DFT results

rev-vdW-DF2 run on Cl5 F1 Ga1 Tl1 (space group No. 1) (remark: doubtful: it includes the strain energy of another functional's geometry) finished: energy of mixing from TlGaF6 and TlGaCl6 in the R-3 structure = 24.41 meV/atom